{"compound": "Cu4HfS4", "space_group": "I-42m, No. 121", "method": "r²SCAN", "magnitude of the S quadrupole coupling constant [MHz]": 3.89, "frequency of the uppermost S NQR line [MHz]": 1.95}
{"compound": "Pt2RhGa", "space_group": "P4/mmm, No. 123", "method": "r²SCAN", "lightness in the CIE L*a*b* color space": 81, "CIELAB a* (+ red, − green)": -2, "CIELAB b* (+ yellow, − blue)": -2, "chroma in the CIE L*a*b* colour space": 3}
{"compound": "Ca3Ga8Al3", "space_group": "Immm", "method": "r²SCAN", "volume per atom [Å^3/atom]": 19}
{"compound": "La12Co6Ga", "space_group": "Im-3, No. 204", "method": "r²SCAN", "net magnetic moment μ [μB per atom]": 0.0}
{"compound": "Nd6N3S4Cl", "space_group": "Pnma", "method": "r²SCAN", "remark": "4f levels left out", "calculated VBM–CBM gap [eV]": 1.4}
{"compound": "BaSr3Pd", "space_group": "Pm-3m, No. 221", "method": "r²SCAN", "wavelength of the reflectance dip [nm]": 410, "R_min at the reflectivity dip [%]": 39}
{"compound": "RbPdScCl6", "space_group": "P312", "method": "r2SCAN+rVV10", "electron effective mass for density of states calculations [mₑ]": 7.5, "effective density of states at the conduction band edge at 300 K [per cm³]": 5.1e+20, "ΔE to next CB (same spin) [eV]": 0.00, "energy separation to the opposite-spin conduction band minimum [eV]": 1.72, "effective mass (holes) [mₑ]": 12, "hole DOS effective mass [mₑ]": 10}
{"compound": "KSr3RhO6", "space_group": "R-3c, No. 167", "method": "r²SCAN", "elastic stiffness constant C11 [GPa]": 152, "elastic stiffness constant C12 [GPa]": 65.6, "elastic stiffness constant C13 [GPa]": 47.5, "elastic stiffness constant C33 [GPa]": 150, "elastic stiffness constant C44 [GPa]": 47.8, "elastic stiffness constant C14 [GPa]": -3.1}
{"compound": "NiPdPtCu", "space_group": "I-4m2", "method": "r²SCAN", "Ni 3d orbital occupancy per atom": 8.7, "centre of gravity of the occupied Ni 3d states with respect to the Fermi energy [eV]": -2.14, "Pd 4d orbital occupancy per atom": 9.3, "centre of gravity of the occupied Pd 4d states with respect to the Fermi energy [eV]": -3.11, "Pt 5d orbital occupancy per atom": 9.1, "centre of gravity of the occupied Pt 5d states with respect to the Fermi energy [eV]": -3.30}
{"compound": "HfZr2Ni9", "space_group": "P4/mmm, No. 123", "method": "r²SCAN", "wavelength of the reflectance dip [nm]": 480, "R_min at the reflectivity dip [%]": 59}
{"compound": "Nb2AuC", "space_group": "R3m", "method": "r²SCAN", "heat of formation [eV atom⁻¹]": -0.4}
{"compound": "Zr2Rh3Au", "space_group": "P-3m1, No. 164", "method": "r²SCAN", "Zr 4d orbital occupancy per atom": 2.9, "centre of gravity of the occupied Zr 4d states with respect to the Fermi energy [eV]": -3.19, "Rh 4d orbital occupancy per atom": 8.4, "centre of gravity of the occupied Rh 4d states with respect to the Fermi energy [eV]": -2.89, "Au 5d orbital occupancy per atom": 9.6, "centre of gravity of the occupied Au 5d states with respect to the Fermi energy [eV]": -5.11}
{"compound": "KNaMnO2", "space_group": "Cccm", "method": "r2SCAN+U", "volume per atom [Å^3/atom]": 15}
{"compound": "BiCo3O8", "space_group": "P2_1, No. 4", "method": "r2SCAN+U shifted to the HSE06 gap", "refractive index at 589 nm in a direction 34° from the a axis": 3.04, "refractive index (589 nm, 34° from c)": 3.13, "real part of the refractive index for E ∥ b at 589 nm": 3.15}
{"compound": "Pd7Cu4Au", "space_group": "P-3m1, No. 164", "method": "r²SCAN", "heat of formation [eV atom⁻¹]": 0.0}
{"compound": "VCoNiGa", "space_group": "I-4m2, No. 119", "method": "r²SCAN", "nearest-neighbour Co–Ga distance [Å]": 2.50, "nearest-neighbour V–Co distance [Å]": 2.50, "nearest-neighbour V–Ni distance [Å]": 2.50}